First-principles data

PdCoBaAs2 in I-4m2
functional: MACE-MPA-0 (machine-learned potential)
remark: not the ground state
C44: 27.50 GPa